First-principles data

According to HSE06 on r2SCAN geometries, an In atom (bonded to 5 O; to 6 O without the defect; 3.75 Å from the defect) at an O vacancy (charge +2; the missing O was bonded to 3 In; nearest metals In at 2.3 Å, In at 2.3 Å, In at 2.6 Å, In at 3.0 Å and In at 3.5 Å) in amorphous In$_2$O$_3$ (remark: such values missed their lab check, which had only other elements; a learned potential made the glass; includes a lasting rearrangement of the glass) has a quadrupole coupling constant C_Q of ¹¹⁵In of 304 MHz.
According to DLPNO-CCSD(T)/CBS//B3LYP-D4 plus ωB97M-V/SMD solvation, the process HCl + TiF$_3$(NH$_2$) → NH$_3$ + TiF$_3$Cl in the aqueous phase (pure water as a continuum only, non-dissociated solutes at 1 mol/L) (remark: checked against only a few measurements) has a reaction Gibbs energy Δ$_r$G at 25 °C of -53.2 kJ/mol.
According to r2SCAN on HSE06 geometries, Sr on Hf's site next to Ta on Hf's site in HfZrO4 (Pc) (polar orthorhombic phase, Hf and Zr in alternate (001) planes, charge 0, spin 1/2, about C1 symmetry, nucleus: O with 2 Hf at 2.03 to 2.14 Å and 1 Zr at 2.16 Å, 4.56 Å from the atom with the most spin) (remark: this charge is never the stable one; in a test radical the isotropic part was over 25% off the all-electron value) has an isotropic hyperfine interaction with the oxygen-17 nucleus of -4.53 MHz and a uniaxial hyperfine constant b of the oxygen-17 nucleus (A∥ = a + 2b) of -4.36 MHz.
At the PBEsol ΔSCF on r2SCAN+rVV10 geometries level, a surface Si atom (bonded to 3 Si, and to O of the adsorbate; 2.0 Å below the adsorbate-free surface's top heavy atom) beside reacted N2O (turned into CH3N2O (with CH3 from the slab, on Si)) on silicon (111) surface with one CH$_3$ bonded to every outermost atom (areal coverage of 0.87 per square nanometer) (remark: other products may be lower) shows a Si 2p3/2 BE (vs. E$_{vac}$ of the adsorbate-free surface, one-point calibration to experiment) of 104.01 eV and a Si 2p3/2 BE shift from the substrate signal of 0.80 eV.
According to RPBE//rev-vdW-DF2, Si$_3$H$_8$ on Co/Si-terminated CoSi(100) with preadsorbed acac (2.6 nm⁻²) (1.56 nm² cell, acac: acetylacetonate) (remark: the same calculation in rev-vdW-DF2 missed its lab check on clean surfaces; an adsorbate has partly split; it may split as it lands) has an energy of adsorption (negative = exothermic) of -0.30 eV.
According to DFT-r2SCAN, an In atom (with a share of the trapped electrons; neighbours O at 2.14, 2.15, 2.23 and 2.41 Å; nearest metal In at 2.85 Å; 4.0 Å from the defect) at interstitial H (charge -1; as a hydroxyl; nearest metals Zn at 2.3 Å, In at 2.5 Å, Zn at 2.5 Å, In at 2.7 Å and In at 3.0 Å) in amorphous oxide with a metal composition of In:Ga:Zn = 3:1:1 (remark: not checked against measurements; a learned potential made the glass; metals trap two of the electrons, and in HSE06 such forms are almost never as stable as charge +1; without the cell's charged background, about 0.2 eV higher per unit of positive charge; with the core hole its sign may differ) has an initial-state chemical shift of the In 1s binding energy from its mean in the defect-free film of 0.10 eV and an initial-state ΔBE(In 1s) vs. the same atom without the defect of -0.04 eV.
According to r2SCAN ΔSCF on r2SCAN+rVV10 geometries, a surface Ni atom (bonded to 4 Si, and to Cl and W of the adsorbate; 0.3 Å above the adsorbate-free surface's top heavy atom) beside reacted WCl5 (split into Cl4W (on Ni and Si) and Cl (on Si)) on clean NiSi(010) (Pnma setting, b the shortest axis) (areal coverage of 0.89 per square nanometer) (remark: its lab check passed, but had no case like this; the thin slab distorts; the surface is metastable, as it has a lower form; its calibration, in a metal, may not carry over; other products may be lower) has a Ni 2p3/2 binding energy (referenced to the Fermi level, calibrated to one measured line) of 853.00 eV.
According to r2SCAN+rVV10, the ligand transfer F* + HBr → Br* + HF, which hands Br to a top Ca atom (originally bonded to 7 F) on CaF2(111) (1.52 nm² cell) (remark: the saddle covers only a later part of the step) has a change in activation energy on including zero-point energy, with the barrier taken from the path's initial configuration of 0.03 eV and a ZPE correction to the transition-state energy (vs. separated reactants) of 0.09 eV.
At the DFT-PBEsol level, the band of the Hf-N stretch of NH bonded to C and Hf (mixed with the skeletal bend at C bonded to two C and N; skeletal bend at Hf bonded to N and six O; the lower in wavenumber of 2 such; one mode per cell) at the reacting site after the step OH* + aniline → NHPh* + H2O on hydroxylated monoclinic HfO2(-111), with 2.3 terminal OH and 2.3 bridging OH per nm² (1.3 nm² cell) (remark: such values missed their lab check in r2SCAN+rVV10; the product may have lower forms; less sure, as it couples to atoms that were held) shows an ω$_{harm}$ of 331 cm⁻¹.
At the r2SCAN with semicore states level, a Ga atom (bonded to 4 O at 1.81 to 1.88 Å) in amorphous In-Ga-Zn oxide (In:Ga:Zn = 3:2:1) (defect-free, quenched sample 3) (remark: such values missed their lab check; a learned potential made the glass; the sign means little, as η is near 1) shows a ⁷¹Ga QCC (C_Q) of -13.6 MHz.
At the transition-state theory on HSE06//r2SCAN+rVV10 with r2SCAN+rVV10's prefactor level, a single In adatom on monolayer WSe2 (remark: the same calculation in r2SCAN+rVV10 missed its lab check on barriers; only a scale, as the barrier is under 3 kT) shows an adatom hop rate per path along the easy diffusion direction at 25 °C of 7.6e+10 s⁻¹, an adatom hop rate per path along the easy diffusion direction at 100 °C of 1.3e+11 s⁻¹, an adatom hop rate per path along the easy diffusion direction at 250 °C of 2.3e+11 s⁻¹ and an adatom hop rate per path along the easy diffusion direction at 400 °C of 3.2e+11 s⁻¹.
At the r2SCAN+rVV10 level, a polar Pca2_1 Hf$_{0.5}$Zr$_{0.5}$O$_2$(001) slab between the Ta faces of two TaN(111) electrodes shorted together (8 cation planes thick, ordered alloy, rock-salt TaN strained to fit the film, abrupt single-domain model, polarization counted from cubic fluorite, with 1/2 O removed and 1/2 F added for each outermost cation at its top interface, polarized toward the top interface) (remark: not checked against measurements; an electrode reconstructed) shows an out-of-plane electric field E$_z$ inside the film (negative if antiparallel to P) of 4.1 MV/cm.
According to r2SCAN ΔSCF on r2SCAN+rVV10 geometries, an F atom (bonded to Ti of the surface; one of 2 alike) of reacted ClF3 (split into ClF2 (on Ti) and F (on Ti)) on TiN(111) with a full NH adlayer extending the nitrogen sublattice (areal coverage of 1.08 per square nanometer) (remark: its lab check passed, but had no case like this; an idealized termination; other products may be lower) has a F 1s binding energy (referenced to the Fermi level, calibrated to one measured line) of 684.18 eV.
According to r2SCAN+rVV10, an MFM capacitor at 0 V (ferroelectric: tetragonal P4mm PbZr$_{0.5}$Ti$_{0.5}$O$_3$ (001), both electrodes: V (001)) (16 cation planes thick, ending in (Zr,Ti)O2 below and PbO above, ordered alloy, bcc V strained to fit the film, single domain, polarized toward the top interface, planes counted from the interface that the polarization points away from) (remark: not checked against measurements; the electrode is strained by up to 5.3%) has a mean cation Bader charge q$_{Bader}$ in cation plane 7 of 2.45 e, a mean cation Bader charge q$_{Bader}$ in cation plane 8 of 1.40 e, a mean cation Bader charge q$_{Bader}$ in cation plane 9 of 2.45 e, a mean cation Bader charge q$_{Bader}$ in cation plane 10 of 1.40 e, a mean cation Bader charge q$_{Bader}$ in cation plane 11 of 2.45 e and a mean cation Bader charge q$_{Bader}$ in cation plane 12 of 1.40 e.
At the rev-vdW-DF2 level, Sc in place of one Mo atom 4.6 Å below the Si-terminated hexagonal MoSi2(10-11) surface shows a signed vertical distance of Sc above the clean slab's top atoms of -4.52 Å, an off-center displacement of Sc of 0.05 Å, a nearest-neighbor Sc–Si distance of 2.58 Å, a nearest-neighbor Sc–Mo distance of 3.14 Å, a q$_{Bader}$(Sc) of 1.21 e and a Δr$_{max}$ (host atoms) of 0.08 Å.
At the RPBE//r2SCAN+rVV10 level, the TiO$_2$-terminated (001) surface of tetragonal SrTiO$_3$, bare before adsorbing 0.8 HF per nm² (1.21 nm² supercell) shows a vacuum level shift relative to the unmodified surface, referenced to the electrostatic potential deep in the slab of 0.39 eV.